Computed values

According to DFT-r2SCAN, sulfur-site oxygen in Pd3In2S2 [No. 166] (1 out of 8) has a density of states within about 0.4 eV of the Fermi level of 0.409 states/eV per atom. According to r2SCAN+D3(BJ)-ATM, Sr2Pd2Zn3 [No. 12] has a density of states within about 0.2 eV of the Fermi level of 0.404 states/eV per atom. According to DFT (LDA), an isolated sheet of SnPtO4 [No. 12] (number of layers: 1) has an ionization energy of 7.76 eV. At the DFT-r2SCAN level, a (001) thin film of TiPtAu (thickness t ≈ 8 Å (ordered-cell indices), Ag substitution at the outermost Au sites) shows a work function of 4.44 eV. According to PET-OMat-S (machine-learned potential), K2CdGeSe4 [No. 82] has a volume of 32.2 Å³ per atom. At the DFT-PBEsol level, a neutral Au vacancy in CaAuAs [P31m] (27-atom cell, from the pure elements) shows a formation energy of 0.55 eV. According to DFT (LDA), C substituting for N (site 2 of 5) in AlN [R3m] (1 in 35) has a net spin moment of the cell of 1 μB and a largest spin moment on one atom of 0.512 μB. At the DFT-HSE06 level, SrWO4(010) [No. 13] (t_film = 5.8 Å) shows a calculated band gap of 6.28 eV.